Ga₅IrTi in P4/mmm, tetragonal by DFT-PBEsol -> average DOS within approximately ±0.4 eV of the Fermi level 0.472 states/eV per atom, shear modulus (VRH average) 42.18 GPa, Hill Young's modulus EH 113.5 GPa, elastic stiffness constant C11 196.1 GPa, elastic stiffness constant C12 59.55 GPa, elastic stiffness constant C13 101.8 GPa
Ir₂Y in P6₃/mmc, hexagonal by DFT (LDA) -> average DOS within approximately ±0.4 eV of the Fermi level 0.565 states/eV per atom
Al₂CS in I4̄2d, tetragonal by DFT-HSE06 -> calculated min. direct gap 2.516 eV, harmonic mean of the directional hole effective masses 0.496 m0
BaNi2SnSb in P4/nmm, neutral Sb vacancy, 30-atom cell, from the pure elements by optB88-vdW (remark: doubtful: it includes the strain energy of another functional's geometry) -> formation energy 2.31 eV